First-principles data

Compound	Symmetry	Case	Method	Remark	Atomic volume [A^3/atom]
TaWO4	No. 113	uniaxial strain ε = +3% along [100]	PET-OMat-S (machine-learned potential)	-	12.6
Sn2Ge2SeTe3	No. 8	uniaxial strain ε = -1% along [001]	DFT (PBE)	-	29.4
CsLiZnF4	No. 123	-	DFT (r2SCAN)	-	16.1
BeZn3O4	I-42m	-	WC	-	10.3
ordered HgSe0.5Te0.5	No. 115	uniaxial strain ε = -1.5% along [001]	AM05	-	32.0
BiGaN2	No. 166	-	DFT (PBE)	-	13.3
SrMn2As2	No. 164	biaxial ε_∥ = -1%, (0001) plane	PET-OMat-S (machine-learned potential)	not the ground state	20.9
HgMgS2	P3m1	+1% uniaxial strain along [0001]	BLYP	-	26.9